| crystal | symmetry | case | method | energy of substitution [eV] |
|---|---|---|---|---|
| KCdCl3 | Imma | Ga substituting for Cd, 1 in 6 | DFT (PBEsol) | 0.80 |